Computed values

| Crystal | Space group | Case | Theory | Remark | Result |
|---|---|---|---|---|---|
| wurtzite gallium nitride | - | cadmium substitutional on gallium adjacent to a tin substitutional on gallium (Cd_Ga–Sn_Ga), charge +1, spin 1/2, about Cs symmetry, nucleus: Ga with 4 N at 1.94 to 1.95 Å, 4.35 Å from the atom with the most spin, mean of 2 alike | r2SCAN on HSE06 geometries | the isotropic part lacks core polarization; in a test radical the isotropic part was over 25% off the all-electron value | isotropic ⁶⁹Ga hyperfine coupling a -16.2 MHz; axial ⁶⁹Ga hyperfine coupling b (A∥ = a + 2b) 0.78 MHz |
| monoclinic ordered In0.125Al0.875N | Cm | platinum substitutional on indium (Pt_In), ordered alloy | HSE06 | spin-orbit coupling matters here, and is left out; less sure for a partly filled d or f shell; the host's gap may be too narrow | transition level above valence band (+2/+1) 0.66 eV; transition level below conduction band (+2/+1) 3.88 eV; transition level above valence band (+1/0) 1.49 eV; transition level below conduction band (+1/0) 3.05 eV; transition level above valence band (0/-1) 2.74 eV; transition level below conduction band (0/-1) 1.80 eV |
| tetragonal zirconium silicate | I41/amd | zirconium-site vacancy (V_Zr), M_tot = 0 μ_B at q = -2, M_tot = 1 μ_B at q = -3 | HISS | a lower electronic state was found; one charge is never the lowest (negative U); the carrier changes its orbital on the way; one vibration describes it poorly; from an extrapolated curve; such barriers missed their lab check, and real ones can be far lower | classical capture barrier from the configuration-coordinate curves (electron capture at charge -2) 0.04 eV |
| SiCl2 adsorbed on Rh(100) | - | - | rev-vdW-DF2 | some starts fell apart, so it may be short-lived | zero-point energy change on adsorption 0.04 eV; net Bader charge on the adsorbate 0.36 e; work function change on adsorption (one adsorbate per 1.16 nm²) -0.04 eV; highest harmonic wavenumber of the adsorbate 559 cm-1 |